Computed values

formula; symmetry; case; theory; remark; calculated E_gap [eV]; experiment
SnPt₄S₃Se₇; P3m1, no. 156; under biaxial strain of -2.25% in the (0001) plane; optB88-vdW; doubtful: the result may owe much to the strain of another method's geometry; 0.43; -
PtAl₃; P6₃/mmc, no. 194; -; HSE03; -; 0.00; -
GaAlB2As4; Ima2; -; HSE06; -; 1.22; -
Ru2NiCuAl2; P4mm; at 20 GPa; WC; -; 0.00; -
Gd3AsO7; C2221; -; HSE06; -; 4.03; -
C₈H₂₀AsLiO₄; C2/c, no. 15; -; PBEsol+D3(BJ); doubtful: the gap is so narrow that the bands may be crossed or inverted; 0.13; -
ZrSnSe₂Te₂; P3̄m1, no. 164; -; v2-sregTM; -; 0.00; -
Rb₂CaSe₂O₈; R3̄m, no. 166; under biaxial strain of -2.25% in the (0001) plane; DSH; -; 8.63; -
2H-gallium monosulfide; -; -; HSE06+D3; -; 2.54; band gap = 2.5 eV
Mg₄HgPbSe₄Te₂; Cm, no. 8; under biaxial strain of +3% in the (010) plane; HSE06; -; 1.59; -
tin(IV) oxide; C2/m, no. 12; -; HSE06; -; 3.02; SnO2 (P42/mnm): band gap = 3.6 eV (n-type)
C₂₀H₁₆Cl₄Cu₄N₄; P1̄, no. 2; -; LDA; -; 1.11; -
YLuCl₂Br₄; C2, no. 5; -; vdW-DF2; -; 3.92; -
CIAs; Pmmn, no. 59; -; DD-r2SCANH; -; 4.41; -
Nb₃Ni₂; P6₃/mmc, no. 194; +3.38% shear deformation between [112̄0] and [0001]; HSE06; -; 0.00; -
Rb₂TlTb₃S₆; C2/m, no. 12; at 0.5 GPa; HSE06; doubtful: the k-points may have missed a band edge, or a crossing of bands; 2.98; -
ordered In₀.₂₅Al₀.₇₅As₀.₂₅Sb₀.₇₅; P3m1, no. 156; -; PBEsol; -; 0.25; -
Co; Cmcm; no spin; HSE06; -; 0.00; Co (P63/mmc): band gap = 0 eV (a metal, no gap)
V₅OsSi₂; P4̄m2, no. 115; -; HSE06; -; 0.00; -
IrSi4O10; P4/ncc; -; r2SCAN+D3(BJ); -; 1.27; -
chalcopyrite-type zinc tin antimonide; -; under biaxial strain of -3% in the (110) plane; r²SCAN; doubtful: the gap is so narrow that the bands may be crossed or inverted; 0.11; unstrained ZnSnSb2 (chalcopyrite, I-42d): band gap = 0.4 eV
MoRu₆Co₃; P3m1, no. 156; under biaxial strain of +1% in the (101̄0) plane; PBEsol; -; 0.00; -
PbCd₂HgSe₄; C2, no. 5; -; r²SCAN; -; 1.07; -
Rb₂YBiS₄; P2/m, no. 10; -; PBE0; -; 3.43; -